fcc Cu Σ27 (1 4̄ 1)/(1̄1 4̄ 5) asymmetric grain boundary (θ = 35.4°) with interstitial C, number 47 of 65 candidate sites, most stable first, ranked by a machine-learned force field, solute areal density 1.23 nm⁻² by r2SCAN (remark: not checked against measurements) -> energy change on moving the solute from its most stable site in bulk Cu to this site (negative if bound) -0.32 eV